Formula & Symmetry & System & Theory & Result \\
\hline
Ti2C & Fd-3m & (001) surface, 8.5 Å film & PBEsol & surface energy γ 2.15 J/m^2 \\
LiCu$_3$ & Fmmm, orthorhombic & $\mathrm{V_{Cu}}$ (q = 0) center (site 2 of 2), (110) biaxial strain ε = -0.5%, 32-atom cell, Cu-rich limit & PBE & E$_f$ 0.94 eV \\
ordered Mg$_{0.5}$Zn$_{0.5}$O(010) & Cm, monoclinic & 6.5-Å-thick slab & PET-OMat-S+D3(BJ) (machine-learned potential) & surface energy γ 1.45 J/m^2 \\
Ti$_2$TaCo$_3$ & Cm, monoclinic & $\mathrm{Nb_{Ta}}$ center (11-fold site), doped with 25% niobium & r2SCAN & lattice parameter along the a axis 11.32 angstrom; lattice constant b 3.661 angstrom; c 7.746 angstrom; mean dopant–neighbour distance over the 11 closest atoms 2.721 angstrom; relative variation of the volume per atom 0.052 % \\